Calculated properties

formula	symmetry	case	functional	remark	E_f [eV atom⁻¹]
orthorhombic Cs2Te3	Cmc2_1, #36	-	PET-OMat-S (machine-learned potential)	-	-0.78
monoclinic GeNbTi2	P2_1/m, #11	-	PET-MAD-S 1.6 (machine-learned potential)	-	-0.39
monoclinic F2O2Rb	C2/m, #12	-	DFT (r2SCAN)	doubtful: it includes the strain energy of another functional's geometry	-1.04
tetragonal Pd2Si2Y	I4/mmm, #139	-	DFT (r2SCAN)	-	-0.99
orthorhombic CaCuMg3Se5	Imm2, #44	-	hybrid DFT (HSE06)	doubtful: it includes the strain energy of another functional's geometry	-1.21
Bi2PoSe2	R3m	sheet, 1 layer	vdW-DF-C09	-	-0.24
hexagonal BiSbZnZr6	P-6, #174	-	DFT-PBEsol	-	-0.48
tetragonal AgBr2Cs	P4/nmm, #129	-	MS-B86bl	-	-1.07
hexagonal La2NiPdSb2	P-6m2, #187	-	hybrid DFT (HSE06)	doubtful: it includes the strain energy of another functional's geometry	-1.22
monoclinic AlGaO16P4Sr2	C2/m, #12	-	DFT-PBEsol	-	-2.49
hexagonal AsHf2	P-62m, #189	-	DFT-PBEsol	-	-0.79
TiTa2W8	C2/m	-	DFT (LDA)	doubtful: it includes the strain energy of another functional's geometry	-0.07
monoclinic La3O4Te4Y	C2, #5	-	r2SCAN+rVV10	doubtful: it includes the strain energy of another functional's geometry	-2.63
orthorhombic GeMn5	Cmmm, #65	-	DFT-PBEsol	doubtful	-0.10
tetragonal Mo2Ta	P4/mmm, #123	-	DFT (r2SCAN)	-	-0.16
hexagonal Ca2Ir3V	P6_3/mmc, #194	-	DFT-PBEsol	-	-0.44
trigonal Ni3Si4Ti2	P-3m1, #164	-	hybrid DFT (HSE06)	doubtful: it includes the strain energy of another functional's geometry	-0.40
Zr8Sn2C4SbAs	Imm2	-	WC	doubtful: it includes the strain energy of another functional's geometry	-0.94
monoclinic O3SbSr	C2/m, #12	-	hybrid DFT (HSE06)	-	-2.06
triclinic ordered Hf1.5Ti2.5Ru	P1, #1	-	DFT-PBEsol	-	-0.27
cubic Co3IrMn4Rh4Si4	P-43m, #215	-	hybrid DFT (HSE06)	doubtful: it includes the strain energy of another functional's geometry	-0.74
orthorhombic CoTa	Cmcm, #63	-	r2SCAN+rVV10	-	-0.08
tetragonal FeScSi	P4/nmm, #129	-	DFT-PBEsol	-	-0.75
trigonal AgCuIn2Ni2	P3m1, #156	-	TM	doubtful: it includes the strain energy of another functional's geometry	-0.02
YAuO2	P63/mmc	-	DFT (LDA)	doubtful: it includes the strain energy of another functional's geometry	-2.51
ZrNi3Zn2	P-3m1	-	DFT (r2SCAN)	-	-0.32
HfTi2Fe3Ir3Ga3	Imm2	-	MACE-MPA-0 (machine-learned potential)	-	-0.56
monoclinic LaO8ScTa2	P2, #3	-	hybrid DFT (HSE06)	-	-3.34
tetragonal Pt3V2Zn	P4/mmm, #123	-	DFT (r2SCAN)	doubtful: it includes the strain energy of another functional's geometry	-0.62
orthorhombic Al2GaRhSc3Sn2	Amm2, #38	-	rev-vdW-DF2	doubtful: it includes the strain energy of another functional's geometry	-0.66
monoclinic Nb2Ru5Ti3	P2/m, #10	-	DFT (r2SCAN)	-	-0.61
monoclinic HfS3SeZr	C2/m, #12	-	r2SCAN+D3(BJ)	-	-1.80